{"compound": "tetragonal CoNi2Si6", "space_group": "No. 139", "method": "DFT-PBEsol", "DOS within ~0.2 eV of EF [states/eV per atom]": 0.160}